Computed values

[RPBE on r2SCAN geometries] single interstitial Ru atom in a-Ta75Si25, relaxed from the largest voids, mean over sites (remark: the same calculation in r2SCAN missed its lab check; a learned potential made the glass; some hops don't start from their lowest state; single hops understate the barrier to diffusion): min Em (single hop) = 0.97 eV, formation energy of the saddle-point configuration of the lowest-barrier hop, with μ_Ru = E(bulk Ru) = 1.24 eV